DFT results

CoAl$_{2}$ [I4/mmm] by PBE+SOC -> computed band gap 0.00 eV
B2 LuIr [Pm-3m] by WC -> computed band gap 0.00 eV
rhombohedral scandium(III) fluoride [R-3c], same cell size and shape as InF$_{3}$ by HSE06 -> computed band gap 8.74 eV
ordered BeZnS$_{1.75}$Se$_{0.25}$ [P3m1] by PBE -> computed band gap 1.98 eV
Rb$_{4}$PtPdF$_{12}$ [R-3m], -2.4% biaxial (0001) strain at constant perpendicular cell length by PBE -> computed band gap 1.55 eV
GeSSe [P3m1] by RPBE+D3 (remark: doubtful: the gap is so narrow that the bands may be crossed or inverted) -> computed band gap 0.13 eV
GeSn$_{2}$N$_{4}$ [P2$_{1}$/m], uniaxially strained by +3% along [001], zero transverse strain by LDA -> computed band gap 0.24 eV
Pt2SSe3, sheet by HSE06 -> computed band gap 2.10 eV
MgAl [R-3m], under uniaxial strain of +0.5% in the [1-100] direction by AM05 -> computed band gap 0.00 eV; vs measured: unstrained MgAl (phase not stated): band gap 0 eV (metallic, no gap)
α-mercury(II) sulfide, under biaxial strain of -2% in the (0001) plane by revPBE+D3(BJ) -> computed band gap 0.81 eV; vs measured: unstrained HgS (P3121): band gap 2.0 eV (red form)
Nb$_{5}$CN$_{4}$ [R-3m], at p = 3 GPa by AM05 -> computed band gap 0.00 eV
strontium titanium trioxide [R3m] by B3LYP -> computed band gap 3.81 eV; vs measured: SrTiO3 (Pm-3m): band gap 3.2 eV (bulk)
rorisite (CaFCl) [P4/nmm] by GW (G0W0@PBE) -> computed band gap 8.71 eV
Hf$_{2}$TiC$_{3}$ [P-3m1], +1.5% biaxial (0001) strain at constant perpendicular cell length by LDA (VWN) -> computed band gap 0.00 eV
graphite (C) [P63/mmc], +1% biaxial strain in the (0001) plane by optB88-vdW -> computed band gap 0.00 eV; vs measured: unstrained C (graphite, P63/mmc): band gap 0.0 eV (0 K)
muriate of potash by PBEsol -> computed band gap 5.09 eV; vs measured: band gap 8.4 eV (direct)